Computed values

[DFT (LDA)] TaWN₂ in #187 (remark: doubtful: it includes the strain energy of another functional's geometry): ΔH_f = -1.1 eV per atom